Within r2SCAN meta-GGA, GaS (P2/m) is found to have a total magnetic moment per atom of 0.00 μB per atom. SrNd₃Te₄ (R3̄m) was studied in r2SCAN meta-GGA (remark: 4f moments left out), where its total magnetic moment per atom equals 0.00 μB per atom. Within r²SCAN+rVV10, AlSbSiB₃N₃Te (P3) is found to have a total magnetic moment per atom of 0.00 μB per atom. Cu₂MgGeTe₄ (I4̄2m) was studied in r2SCAN meta-GGA, where its total magnetic moment per atom equals 0.00 μB per atom. Pb₅Cu₂Se₆ (R3̄m) was studied in HSEsol, where its total magnetic moment per atom equals 0.00 μB per atom. Within r2SCAN meta-GGA, Li₂Th₂Si₃ (Cmcm) is found to have a total magnetic moment per atom of 0.00 μB per atom. Within r²SCAN+rVV10, Cs2PbGe (I41cd) is found to have a total magnetic moment per atom of 0.00 μB per atom. PbCeN (P4/nmm) was studied in r2SCAN meta-GGA, where its total magnetic moment per atom equals 0.00 μB per atom. Pb3Sb4O9 (R3c) was studied in r2SCAN meta-GGA, where its total magnetic moment per atom equals 0.00 μB per atom. Nb₈Mo₆O₇ (P4/mmm) was studied in HSEsol, where its total magnetic moment per atom equals 0.00 μB per atom. Within r2SCAN meta-GGA, CaY₄PtAu₉ (I4mm) is found to have a total magnetic moment per atom of 0.00 μB per atom. Within r²SCAN+rVV10, NaMo₃Tc₃Te₃Se₅ (R3) is found to have a total magnetic moment per atom of 0.00 μB per atom. Within r2SCAN meta-GGA, zinc rhodate (ZnRh₂O₄) (Fd3̄m) is found to have a total magnetic moment per atom of 0.00 μB per atom. Within r2SCAN meta-GGA, SrRh₂Bi₂ (P2₁/m) is found to have a total magnetic moment per atom of 0.00 μB per atom. Within r²SCAN+rVV10, Cd₂Ga₄GeAs₄Se₄ (I4̄m2) is found to have a total magnetic moment per atom of 0.00 μB per atom. Within r²SCAN+D4, ZrTa2 (P-3m1) is found to have a total magnetic moment per atom of 0.00 μB per atom. Within r²SCAN+rVV10, BaSnW₂O₈ (P2₁) is found to have a total magnetic moment per atom of 0.00 μB per atom. MgAl3 (R-3m) was studied in GGA-PBEsol, where its total magnetic moment per atom equals 0.00 μB per atom. Within r²SCAN+rVV10, La₄Bi₃ (I4/mmm) (remark: the magnetic order is undecided) is found to have a total magnetic moment per atom of 0.03 μB per atom. Pb3CdS4 (Pm-3m) was studied in r²SCAN+rVV10, where its total magnetic moment per atom equals 0.00 μB per atom. Sc₃O₂S₂ (R3̄m) was studied in r²SCAN+rVV10, where its total magnetic moment per atom equals 0.00 μB per atom. Rb₆GaP₂ (Ibam) was studied in r2SCAN meta-GGA (remark: the magnetic order is undecided), where its total magnetic moment per atom equals 0.04 μB per atom. Within r²SCANh, CdZnSn₂GeTe₅ (R3m) is found to have a total magnetic moment per atom of 0.00 μB per atom. Hg2CdSe2S (Cmc21) was studied in r²SCAN+rVV10, where its total magnetic moment per atom equals 0.00 μB per atom.